DFT results

| Compound | lab value | Functional | Remark | Result |
|---|---|---|---|---|
| AlP (110) contacted by RhGe | - | r2SCAN meta-GGA | - | interface energy E_int 0.809 J/m^2 |
| HfNI/SnSe₂ bilayer | - | r2SCAN+rVV10 | - | binding energy per unit area 13.8 meV/Å^2; interlayer distance 3.69 angstrom; interface dipole -0.0629 eV |
| Pb (111) on SnO2-terminated BaSnO₃ (001) (cubic perovskite structure) | - | r2SCAN+rVV10 with HSE06 band edges | - | Schottky barrier Φn 0.0542 eV |
| zircon-type CaCrO₄ (100) contacted by orthorhombic YSi (010) | - | r2SCAN+rVV10 with HSE06 band edges | this method failed a lab check: a barrier's change between two metals on one substrate | Schottky barrier Φn 0.196 eV; Schottky barrier Φp 3.36 eV |
| Sn(100) on Al2O3(01−12) (corundum structure) | Sn on Al2O3: work of adhesion = 0.204 J/m² (liquid metal, at metal's melting point) | r2SCAN+rVV10 | this method failed a lab check: a work of adhesion's change between two substrates | interfacial work of separation 0.560 J/m^2; adhesion work (no more than twice the surface energy of the metal) 0.555 J/m^2; equilibrium contact angle 93.7 ° |
| fcc Ag (111) deposited on monoclinic ScNbO₄ (010) | - | r2SCAN+rVV10 | - | smallest cross-interface atomic separation 2.42 angstrom; interface dipole 0.470 eV |
| Ca on Ga2AsSb(110) | - | r2SCAN meta-GGA | - | interface energy E_int -2.98 J/m^2 |
| body-centered tetragonal In (001) deposited on tetragonal Ti₅Te₄ (110), coincidence cell 2 | - | r2SCAN+rVV10 | - | interfacial work of separation 0.656 J/m^2; smallest cross-interface atomic separation 2.97 angstrom; Φ(In) − Φ(Ti₅Te₄) 0.224 eV |
| cubic CrN (100) contacted by pyrite-type PdAs₂ (100) | - | r2SCAN+rVV10 with HSE06 band edges | this method failed a lab check: a barrier's change between two metals on one substrate | Schottky barrier Φn 0.764 eV; Schottky barrier Φp 0.855 eV |
| AlAs0.3125P0.6875/AlAs0.625P0.375 on GaAs(110) | - | HSE06+SOC | - | Ec(AlAs₀.₆₂₅P₀.₃₇₅) - Ec(AlAs₀.₃₁₂₅P₀.₆₈₇₅) 0.0891 eV; Ev(AlAs₀.₃₁₂₅P₀.₆₈₇₅) - Ev(AlAs₀.₆₂₅P₀.₃₇₅) -0.0887 eV; calculated Eg(AlAs₀.₃₁₂₅P₀.₆₈₇₅) 1.99 eV; calculated Eg(AlAs₀.₆₂₅P₀.₃₇₅) 1.99 eV |
| P6/mmm LaCu2(0001) on C2221 BaNb2O6(001) | - | r2SCAN+rVV10 | this method failed a lab check: work of separation | interfacial work of separation 2.53 J/m^2 |
| cubic ScB₁₂ (100) deposited on orthorhombic NiSi (001) | - | r2SCAN+rVV10 | - | interfacial work of separation 3.27 J/m^2; smallest cross-interface atomic separation 1.95 angstrom; Φ(ScB₁₂) − Φ(NiSi) 0.259 eV |
| 4H-CdBr₂ (0001) [4H polytype] covered by cubic ZnSe (111)A | - | r2SCAN+rVV10 with HSE06 band edges | - | Ev(ZnSe) - Ev(CdBr₂) 2.79 eV; Ec(ZnSe) - Ec(CdBr₂) 1.24 eV |
| orthorhombic Ag₂SeO₄ (001) covered by orthorhombic InGaN₂ (100) [wurtzite (11-20)] | - | r2SCAN+rVV10 with HSE06 band edges | - | Ev(InGaN₂) - Ev(Ag₂SeO₄) 0.279 eV; Ec(InGaN₂) - Ec(Ag₂SeO₄) -0.162 eV |
| P63/mmc MoS2(0001) on Fm-3m K2SiF6(111) | - | r2SCAN+rVV10 | - | interfacial work of separation 0.231 J/m^2; smallest cross-interface atomic separation 3.23 angstrom; interface dipole 0.253 eV |
| Ta₃Co/amorphous ZrO₂ | - | r2SCAN meta-GGA | a learned potential made the glass; this method failed a lab check: effective work function on HfO₂ | metal gate effective work function 4.01 eV |